formula & case & functional & remark & ¹⁷O quadrupolar coupling constant C_Q [MHz] \\
\hline
a-InGaZnO$_4$ obtained at a quenching rate of 270 K ps⁻¹ & O atom (bonded to 1 In and 2 Ga; 3.01 Å from the defect) at interstitial H (charge -1; as a hydroxyl; nearest metals Zn at 2.6 Å, In at 2.6 Å, In at 2.7 Å, Ga at 3.0 Å and In at 3.4 Å) & HSE06 on r2SCAN geometries & such values missed their lab check; a learned potential made the glass; metals trap two of the electrons, and in HSE06 such forms are almost never as stable as charge +1 & 5.30 \\